DFT results

When the etch step (*N)2(*NH)SiCl + HF(g) + H2O(g) → (*N)2SiClF + *NH2 + H2O(g) (HF breaking the Si-N back bond (to *NH), with H2O as the proton's relay) on β-Si3N4(0001) with 6.0 Cl and 6.0 NH per nm² (1.50 nm² cell) is calculated with r²SCAN+rVV10 (remark: the path runs on past a lower adduct), the ΔZPE of reaction (isolated reactants to isolated products) is 0.14 eV.
When the reaction O-H* + O-Cu(dmap)* → (O)2Cu* + Hdmap (later ligand exchange; following O-H* + Cu(dmap)2 → O-Cu(dmap)* + Hdmap; the grafted Cu is bonded to one O of the surface; dmap = 1-dimethylamino-2-propoxo) on amorphous SiO2 with 4.1 OH per nm² (1.45 nm² cell) is calculated with r²SCAN+rVV10 (remark: may be largely strain; one patch of a glass that a learned potential made), the change in zero-point energy on reaction to the separated products is -0.03 eV.
When the reaction Ta-N + H2S → Ta-SH + H-N of one molecule with one Ta-N bond in amorphous Ta3N5 (at one 2.06 Å bond picked for a low transition state, with the attacked Ta bonded to 6 N, and the leaving N to 3 Ta at angles of 100° and 144° to the bond) is calculated with r²SCAN+rVV10 (remark: a learned potential made the glass; other bonds change too; the molecule falls apart with no barrier; includes a lasting rearrangement of the glass; the search may have missed a lower form), the ZPE-corrected minus uncorrected reaction energy (both measured from the free gas and the empty glass) is 0.16 eV.
When the etch step (*Ge)GeF3 + HF(g) + NH3(g) → *GeH + GeF4(g) + NH3(g) (HF breaking the last Ge-Ge back bond, with NH3 as the proton's relay; once the site has reacted with 2 HF) on hydrogen-passivated Ge(100)-2×1 surface with one hydrogen atom on each dimer atom (computational cell spanning 1.28 nm² in the surface plane) is calculated with r²SCAN+rVV10 (remark: may include the relief of strain in an etched pit), the ΔZPE of reaction (isolated reactants to isolated products) is 0.00 eV.
When the reaction Ge-S + HCl → Ge-Cl + H-S of one molecule with one Ge-S bond in amorphous-phase GeS$_2$ (a single 2.14 Å bond, picked for its low product energy, between the attacked Ge (bound to 3 S) and the leaving S (bound to 2 Ge, bond angle 104°)) is calculated with r²SCAN+rVV10 (remark: a learned potential made the glass; the molecule splits at another bond first; the attacked bond doesn't fully break), the ZPE-corrected minus uncorrected reaction energy (both measured from the free gas and the empty glass) is 0.07 eV.
When the etch step HF(g) → F (on 1 Y) + H (on 1 O) (HF splitting its H-F bond, starting over Y and O) on hydroxylated bixbyite Y2O3(111), with 3.1 bridging OH per nm² (simulation cell with a 1.94 nm² cross-section parallel to the surface) is calculated with r²SCAN+rVV10, the ZPE correction to the reaction energy (separated reactants → product) is 0.09 eV.
We ran r²SCAN+rVV10 on the etch step (*N)(*O)2SiF + HF(g) → (*O)2SiF2 + *NH (HF breaking the Si-N back bond) on amorphous Si2N2O with 1.7 NH2, 3.4 OH and 3.4 NH per nm² (at the Si that starts bonded to F at 1.59, O at 1.62, O at 1.62 and N at 1.70 Å, whose 1.70 Å bond breaks, 1.18 nm² cell) (remark: its edge-sharing tetrahedra may be unusually reactive; one patch of a glass that a learned potential made; one site of one small amorphous model; the surface is metastable, as it has a lower form) and found that its zero-point energy correction to the reaction energy relative to the separated reactants is 0.14 eV.
We ran r²SCAN+rVV10 on the reaction Ti-O + HBr → Ti-Br + H-O of one molecule with one Ti-O bond in amorphous-phase TiO$_2$ (for cleavage of one 1.92 Å bond selected for a low transition-state energy, where the attacked Ti has 5 O neighbors and the departing O has 3 Ti neighbors, with angles of 101° and 131° to the bond at that O) (remark: a learned potential made the glass; other bonds change too; the molecule falls apart with no barrier; the attacked bond doesn't fully break) and found that its ZPE-corrected minus uncorrected reaction energy (both measured from the free gas and the empty glass) is 0.16 eV.
We ran r²SCAN+rVV10 on the ligand transfer F* + SOCl2 → Cl* + SOFCl, which hands Cl to a top Al atom (originally bonded to 5 F) on (01$\bar{1}$2) surface of α-AlF$_3$ at its pentacoordinate site (simulation cell with a 1.92 nm² cross-section parallel to the surface) (remark: the ligand ends on another atom) and found that its ΔZPE of reaction (separated reactants → separated products) is 0.00 eV.
When the etch step HBr(g) → Br (on 1 Cu) + H (on 1 O), with the surface's Cu-Cu formed, and Cu-Cu parted (HBr splitting its H-Br bond, starting over Cu and O) on clean Cu$_2$O(111) surface (computational cell spanning 1.24 nm² in the surface plane) is calculated with r²SCAN+rVV10 (remark: the surface is metastable, as it has a lower form), the zero-point energy correction to the reaction energy relative to the separated reactants is 0.15 eV.
When the etch step *IrF5 + *F → IrF6(g) (the Ir is an adatom, and takes F from the terrace) on Ir(111) at a terrace loading of 8.8 F/nm² (simulation cell with a 1.02 nm² cross-section parallel to the surface) is calculated with r²SCAN+rVV10 (remark: the open-shell product is less sure), the zero-point vibrational energy correction to the reaction energy, final state the separated products is 0.00 eV.
When the reaction AsH3(g) → AsH2* + H* (dissociative adsorption; AsH2 goes to the Al rest atom and H to the Al adatom) at an adatom and the nearest rest atom (bare Al and bare Al) on AlN(0001)-2x2 (clean, with Al adatoms) (calculated in a cell of 1.00 square nanometers) is calculated with r²SCAN+rVV10 (remark: one fragment hasn't reached its own site; other bonds change too), the ZPE correction to the reaction energy, separated reactants to product is 0.06 eV.